Task: estimate the optB88-vdW//rev-vdW-DF2 result for the reaction MoHCp(CO)3* → MoH(cyclo[CCHCHCHCH])(CO)3* + H* on Mo(110) precovered with 11.4 O per nm² (surface cell area 1.75 nm²) (remark: the same calculation in rev-vdW-DF2 missed its lab check on clean surfaces' barriers; the layer has a lower arrangement that the search missed; the barrier may be far too high, as the path may not begin at the reactant's lowest pose; it binds differently on the clean surface).
Answer: ΔE_TS relative to the clean surface (gas-phase reference for both) 3.02 eV

Q: What does r2SCAN+rVV10//rev-vdW-DF2 give for the reaction IrH(CO)4* → Ir(CO)4* + H* on Ir(111) precovered with 7.8 O per nm² (1.03 nm² cell) (remark: the same calculation in rev-vdW-DF2 missed its lab check on clean surfaces' barriers; the layer rearranges into a higher form than its reference, and a lower one may exist; the clean surface's value is doubtful)?
A: The ΔE_TS relative to the clean surface (gas-phase reference for both) is 2.15 eV.

Task: estimate the RPBE//rev-vdW-DF2 result for the reaction Ru(dmbd)(CO)3* → Ru(CH3C(CH2)C(CH2)CH2)(CO)3* + H* on Ru(10-15) precovered with 1.2 dmbd per nm² (1.69 nm² cell, dmbd: 2,3-dimethylbutadiene) (remark: the clean surface was searched harder than the layer; it binds differently on the clean surface).
Answer: ΔE_TS relative to the clean surface (gas-phase reference for both) 1.48 eV

Task: estimate the rev-vdW-DF2 result for the reaction Rh(EtCp)(chd)* + O* → Rh(chd)* + cyclo[C(CH2CH3)(O)CHCHCHCH]* on Rh(211) precovered with 7.9 O per nm² (1.78 nm² cell, chd: 1,3-cyclohexadiene) (remark: this method missed its lab check on clean surfaces' barriers; the surface itself rearranges; the layer rearranges into a higher form than its reference, and a lower one may exist; DFT didn't follow the whole path; the clean surface's cell may differ in width; the clean surface's value is doubtful; it binds differently on the clean surface).
Answer: ΔE_TS relative to the clean surface (gas-phase reference for both) 2.16 eV